Simulation summary

amorphous SiO₂ surface with an OH density of 4.1 nm⁻², reaction O-H* + Ru(acac)2(CO)2 → O-Ru(acac)(CO)2* + Hacac (Ru(acac)2(CO)2 = bis(acetylacetonato)dicarbonylruthenium) at a full inhibitor layer of bis(dimethylamino)dimethylsilane (bound by SiMe2(NMe2)2 + H* → SiC4H12N* + C2H7N; 2.1 per nm²), less one molecule per cell,, 1.45 nm² cell
functional: ωB97M-V//r2SCAN+rVV10
remark: not checked against measurements; one patch of a glass that a learned potential made; the reference layer relaxed to a lower form; the slab has a lower form
apparent barrier (transition state vs. separated reactants): 0.51 eV
transition-state energy relative to the adsorbed state: 1.83 eV
ETS(inhibited) − ETS(uninhibited), each at its best site: 0.74 eV
reaction energy to the adsorbed products, relative to the separated reactants: -0.23 eV
ΔE_rxn (separated reactants → separated products): 0.73 eV

bare TiN(100), reaction Ru(EtCp)2 → C14H17Ru* + H* (by C-H scission, on the surface's metal atoms; Ru(EtCp)2 = bis(ethylcyclopentadienyl)ruthenium) at a full inhibitor layer of 1,2,4-triazole (bound by triazole → C2H2N3* + ½ H2; 5.6 per nm²), 1.78 nm² cell
functional: optB88-vdW//r2SCAN+rVV10
remark: not checked against measurements; from a constrained structure, not a true saddle
apparent barrier (transition state vs. separated reactants): 2.62 eV
transition-state energy relative to the adsorbed state: 3.81 eV
ETS(inhibited) − ETS(uninhibited), each at its best site: 2.41 eV

amorphous Al₂O₃ surface with an OH density of 7.2 nm⁻², reaction O-H* + AlMe3 → O-AlMe2* + CH4 (AlMe3 = trimethylaluminium) at a full inhibitor layer of bis(dimethylamino)dimethylsilane (bound by SiMe2(NMe2)2 + H* → SiC4H12N* + C2H7N; 1.8 per nm²), 1.11 nm² cell
functional: ωB97M-V//r2SCAN+rVV10
remark: not checked against measurements; one patch of a glass that a learned potential made; the slab has a lower form
apparent barrier (transition state vs. separated reactants): -0.50 eV
transition-state energy relative to the adsorbed state: 1.18 eV
ETS(inhibited) − ETS(uninhibited), each at its best site: 0.83 eV
reaction energy to the adsorbed products, relative to the separated reactants: -2.65 eV
ΔE_rxn (separated reactants → separated products): -2.38 eV

amorphous Si₃N₄ surface with 4.3 NH₂ nm⁻² and 4.3 NH nm⁻², reaction [C4H11N]* + HfCl4 → [C4H11N]·HfCl4* at a full inhibitor layer of butylamine (bound by BuNH2 → C4H11N*; 1.7 per nm²), 1.16 nm² cell
functional: HSE06-D3(BJ)//r2SCAN+rVV10
remark: not checked against measurements; an unconfirmed saddle; its edge-sharing tetrahedra may be unusually reactive; one patch of a glass that a learned potential made; the reference layer relaxed to a lower form; the slab has a lower form
apparent barrier (transition state vs. separated reactants): -0.92 eV
transition-state energy relative to the adsorbed state: 1.67 eV

bare Co(0001), reaction [C2H5O]* + Hf(NMe2)4 → NMe2* + [C2H5O]Hf(NMe2)3 (Hf(NMe2)4 = tetrakis(dimethylamido)hafnium) at a full inhibitor layer of ethanol (bound by EtOH → C2H5O* + ½ H2; 5.4 per nm²), less one molecule per cell,, 1.47 nm² cell
functional: r2SCAN+rVV10
remark: not checked against measurements; an unconfirmed saddle; the reference layer relaxed to a lower form
apparent barrier (transition state vs. separated reactants): 0.66 eV
transition-state energy relative to the adsorbed state: 1.32 eV

clean Ru(0001), reaction HfCp(NMe2)3 → Hf(C5H5)(NMe2)2* + NMe2* (HfCp(NMe2)3 = (cyclopentadienyl)tris(dimethylamido)hafnium) at a full inhibitor layer of CF3COOH (bound by CF3COOH → C2O2F3* + ½ H2; 6.3 per nm²), 1.57 nm² cell
functional: optB88-vdW//r2SCAN+rVV10
remark: not checked against measurements; a surface atom is drawn up, over an unknown barrier; its electronic state is in doubt; the top may be a constrained point on the way into the layer
apparent barrier (transition state vs. separated reactants): 5.43 eV
ETS(inhibited) − ETS(uninhibited), each at its best site: 7.13 eV

clean W(110), reaction MoCl5 → MoCl4* + Cl* at a full inhibitor layer of bis(dimethylamino)dimethylsilane (bound by SiMe2(NMe2)2 → SiC4H12N* + C2H6N*; 1.3 per nm²), less one molecule per cell,, 1.48 nm² cell
functional: rev-vdW-DF2//r2SCAN+rVV10
remark: not checked against measurements
apparent barrier (transition state vs. separated reactants): -5.66 eV
transition-state energy relative to the adsorbed state: 0.42 eV
ETS(inhibited) − ETS(uninhibited), each at its best site: 0.48 eV
reaction energy to the adsorbed products, relative to the separated reactants: -5.95 eV

amorphous HfO₂ surface with an OH density of 6.7 nm⁻², reaction O-H* + Ru(tmm)(CO)3 → O-Ru(CO)3(tmm·H)* (Ru(tmm)(CO)3 = tricarbonyl(trimethylenemethane)ruthenium) at a full inhibitor layer of acetic acid (bound by AcOH + OH* → C2H3O2* + H2O; 6.7 per nm²), less one molecule per cell,, 1.19 nm² cell
functional: optB88-vdW//r2SCAN+rVV10
remark: not checked against measurements; a surface atom is drawn up, over an unknown barrier; an unconfirmed saddle; one patch of a glass that a learned potential made
apparent barrier (transition state vs. separated reactants): 0.75 eV
transition-state energy relative to the adsorbed state: 1.44 eV
ETS(inhibited) − ETS(uninhibited), each at its best site: 0.49 eV

hydroxylated m-ZrO₂(-111) with 4.5 × 10¹⁴ bridging OH/cm², reaction MoCp2H2 → MoH(C5H5)2* + H* (MoCp2H2 = bis(cyclopentadienyl)dihydridomolybdenum), 1.33 nm² cell
functional: r2SCAN+rVV10
remark: this method missed its lab check on barriers
apparent barrier (transition state vs. separated reactants): 1.37 eV

amorphous WO₃ with 4.1 × 10¹⁴ OH/cm² (model of W native oxide), reaction O-H* + MoCl5 → O-MoCl4* + HCl at a full inhibitor layer of butylphosphonic acid (bound by BuPO3H2 + OH* → PC4H10O3* + H2O; 1.4 per nm²), less one molecule per cell,, 1.46 nm² cell
functional: rev-vdW-DF2//r2SCAN+rVV10
remark: not checked against measurements; one patch of a glass that a learned potential made
apparent barrier (transition state vs. separated reactants): -0.19 eV
transition-state energy relative to the adsorbed state: 0.61 eV
ETS(inhibited) − ETS(uninhibited), each at its best site: -0.08 eV
reaction energy to the adsorbed products, relative to the separated reactants: -0.79 eV
ΔE_rxn (separated reactants → separated products): -0.49 eV

amorphous MoO₃ slab with a surface OH density of 4.1 per nm², modeling the native oxide on molybdenum, reaction O-H* + MoCl5 → O-MoCl4* + HCl at a full inhibitor layer of ethanol (bound by EtOH + OH* → C2H5O* + H2O; 3.4 per nm²), less one molecule per cell,, 1.46 nm² cell
functional: optB88-vdW//r2SCAN+rVV10
remark: not checked against measurements; a structure isn't fully relaxed; from a constrained structure, not a true saddle; its electronic state is in doubt; one patch of a glass that a learned potential made; the top may be a constrained point on the way into the layer
apparent barrier (transition state vs. separated reactants): -1.12 eV
transition-state energy relative to the adsorbed state: 0.45 eV
ETS(inhibited) − ETS(uninhibited), each at its best site: -0.68 eV

Si₂N₂O with an amorphous structure, reaction Si-O + HBr → Si-Br + H-O of one molecule with one Si-O bond, at one 1.6 Å bond picked as typical, with the attacked Si bonded to 3 O and 1 N, and the leaving O to 2 Si at an angle of 145° to the bond
functional: r2SCAN+rVV10
remark: barely checked against measurements; a learned potential made the glass; other bonds change too; probably about 0.2 eV too low, to judge by coupled cluster on molecules; the attacked bond doesn't fully break
barrier height ΔE‡ relative to the infinitely separated molecule and glass: 3.86 eV
E_act with respect to the molecule's most favorable state next to the bond: 1.00 eV